Computed values

We ran r²SCAN on the neutral lithium self-interstitial (Li_i) in CLi (space group Immm, No. 71) (32-atom supercell, Li-rich conditions) and found that its ΔEf is 0.54 eV.
When a neutral carbon-on-silicon antisite (C_Si) (site 1 of 2) in 4H-CSi (32-atom supercell, C-rich conditions) is calculated with PET-OMat-S (machine-learned potential), the ΔEf is 3.23 eV.